DFT results

formula & symmetry & functional & remark & bulk modulus B [GPa] & experiment \\
\hline
SnSi₅N₈ & No. 6 & DFT-PBEsol & - & 183 & - \\
MgZn7SSe7 & P3m1 & PET-MAD-S 1.6 (machine-learned potential) & - & 60 & - \\
TaVGa & Imma & MACE-MPA-0 (machine-learned potential) & - & 172 & - \\
TaNb₂ & No. 12 & DFT-HSE06 & - & 189 & - \\
Al₂InP₂As & No. 156 & PET-MAD-S 1.6+D3(BJ) (machine-learned potential) & - & 72 & - \\
InYOSe₂ & No. 129 & MACE-MPA-0 (machine-learned potential) & - & 67 & - \\
SnAl₃Pd₂ & No. 224 & DFT-HSE06 & - & 116 & - \\
Al₂In₄N₅As & No. 156 & PET-MAD-S 1.6 (machine-learned potential) & - & 129 & - \\
Sr4N2HBr & R-3m & optB88-vdW & - & 45 & - \\
RhNiMg₄ & No. 65 & DFT-HSE06 & - & 62 & - \\
HgZn2S2Se & Imm2 & Stillinger-Weber (force field) & - & 73 & - \\
Mo₄Nb₃ & No. 166 & PET-OMAD-S (machine-learned potential) & - & 211 & - \\
Cs₃ClBr₂ & No. 164 & DFT-PBEsol & - & 13 & - \\
In5As2P3 & R3m & DFT-PBEsol & - & 62 & - \\
CuVNb₂ & No. 40 & SevenNet-0 (machine-learned potential) & - & 177 & - \\
In₄Ni₃Co & No. 229 & MACE-MPA-0 (machine-learned potential) & - & 121 & - \\
Pt₄W & No. 87 & EAM (force field) & - & 222 & - \\
Hf3Se & Cmcm & SevenNet-0 (machine-learned potential) & doubtful: it relaxed to a cell whose proportions differ from the given one's by over 8% & 116 & - \\
CrRh2 & Immm & DFT-HSE06 & not the ground state; doubtful & 286 & - \\
TlBiF4 & R-3m & DFT-PBEsol & - & 52 & - \\
Zn₄MgO₅ & No. 82 & SevenNet-l3i5 (machine-learned potential) & - & 129 & - \\
TaV2Pd9 & P-3m1 & DFT-PBEsol & - & 215 & - \\
Sn₃AlTa₂ & No. 42 & PET-OMat-S (machine-learned potential) & - & 81 & - \\
CdO & Pm-3n & DFT-PBEsol & - & 85 & CdO (Fm-3m): bulk modulus 140 GPa \\
Fe₂SrC₂ & No. 139 & DFT-HSE06 & - & 137 & - \\
AlPOSe₃ & No. 1 & MACE-MPA-0+D3(BJ) (machine-learned potential) & - & 26 & - \\
MgVI3Br & C2/m & HSE06+D3(BJ) & - & 23 & - \\
Cd2Hg4Te3SSe2 & P1 & PET-OMAD-S (machine-learned potential) & - & 46 & - \\
AlScYAg & No. 216 & DFT-HSE06 & - & 74 & - \\
SnHf₂S₄Se₂ & No. 8 & SevenNet-0+D3(BJ) (machine-learned potential) & - & 40 & - \\
Mo₃Se₄Te₂ & No. 164 & rVV10 & - & 43 & - \\
RuTa₂Ti & No. 139 & PET-MAD-S 1.6 (machine-learned potential) & - & 173 & - \\